compound  symmetry  system  theory  remark  calculated band-gap energy [eV]  measured
Y2CoAl4Ge2  -  (001) film, about 10 Å thick (on the ordered crystal's own axes), with La for the outermost Y  DFT-LDA  -  0.00  -
CaZrO3(11-20)  R3c, rhombohedral  11.3 Å thick film  MS1  -  4.25  -
Ca2LaGa6  P6/mmm  -  HSEsol  -  0.00  -
GeSeS  Pc, monoclinic  -  GLLB-SC  -  2.72  -
MgZrZn2  -  (110)-oriented slab, about 9 Å thick, with silver in place of the outermost magnesium  GGA-PBEsol  -  0.00  -
Ni9Pb2Ge  P-3m1, trigonal  -  HSE12  -  0.00  -
Y3PdAg2  P-3m1  (11-20) surface, 7.5 Å film  HSE  -  0.00  -
Rb2HfF6(11-20)  P-3m1, trigonal  6.1 Å thick film  N12-SX  -  7.98  -
Ti3WNi2  P4/mmm, tetragonal  -  GGA-PBEsol  -  0.00  -
Ta3Te4  P63/m  (0001) surface, 7.1 Å film  HISS  -  0.00  -
paramontroseite VO2(1 0 0)  -  9.3 Å thick film  GGA-PBEsol  -  0.00  bulk VO2 (P21/c): band gap 0.7 eV (300 K)
InGaSe2  Pmm2, orthorhombic  free-standing 2D crystal, 2 layers thick  vdW-DF2  -  0.46  -
Ag3PTe4  Pmn21, orthorhombic  -  r²SCAN  -  0.17  -
Pd4Ni4Sn3Ge  Cm, monoclinic  -  HSE  doubtful: it relaxed to a cell whose proportions differ from the given one's by over 8%  0.00  -
Lu2BiO2  I4/mmm  (101) surface, 7.2 Å film  HSE  -  0.00  bulk Lu2BiO2 (ThCr2Si2 type, I4/mmm): band gap 0 eV (a metal, no gap)
Ba2Se3  P-1  (010) surface, 4.9 Å film  HSE  -  2.75  -
YPtSn(10-10)  P-62m, hexagonal  6.4 Å thick film  HSE  -  0.00  -
GdVO4  I41/amd  -  PBEsol+SOC  -  2.90  -
Ta2Se3  P21/m  (010) surface, 5.0 Å film  HSE  -  0.98  -
VW4Sn  Amm2  -  GGA-PBEsol  -  0.00  -
Ru5Pt4  I4/mmm, tetragonal  -  HISS  -  0.00  -
ZrPtZn2(1 1 0)  F-43m, cubic  6.7 Å thick film  r²SCAN+SOC  -  0.00  -
Sc3SeS2(0 0 1)  Immm, orthorhombic  11.1 Å thick film  r²SCAN+SOC  -  0.00  -
Ru2PtAl3(0 1 0)  Cmmm, orthorhombic  12.6 Å thick film  HSE  -  0.00  -